| compound | system | functional | remark | calculated band gap of the undoped host [eV] |
|---|---|---|---|---|
| substitutionally Ga-doped MgZnO2 (Pmc21, 6.25% of Mg sites, 1.3×10²¹ cm⁻³) | atomically ordered alloy, neutral dopants on a regular lattice, r2SCAN cell of the dopant-free crystal, SOC off | TASK on r2SCAN geometries | not checked against measurements | 3.779 |
| 2H-MoS2 (P63/mmc) with Cl on 1% of the S sites (3.7×10²⁰ cm⁻³) | bulk layered crystal, periodic array of neutral dopants, at the undoped r2SCAN+rVV10 lattice, site symmetry m, no spin-orbit coupling | LAK on r2SCAN+rVV10 geometries | not checked against measurements | 1.080 |